{"compound": "reaction Ru(dmbd)(CO)3* → Ru(dmbd)(CO)2* + CO* on Ru(0001) precovered with 0.6 dmbd per nm²", "system": "1.59 nm² cell, dmbd: 2,3-dimethylbutadiene", "method": "rev-vdW-DF2", "Ru-C bond length in the transition state (breaking bond) [Å]": 2.53, "magnitude of the imaginary vibrational wavenumber at the saddle point, slab kept rigid [cm^-1]": 81, "net QTAIM charge on the adsorbate in the transition state [e]": -1.32, "E_ZPE(TS) − E_ZPE(IS) [eV]": 0.03}